DFT results

* Ag diffusion along the Σ11 symmetric tilt grain boundary of fcc Ir with boundary plane (113) and tilt axis [11̄0]: RPBE (remark: the same calculation in r2SCAN missed its lab check) energy of the substitutional Ag above the most stable state of Ag there 0.00 eV, energy of the pair of substitutional Ag and a vacancy on Ir sites above the most stable state of Ag there 0.95 eV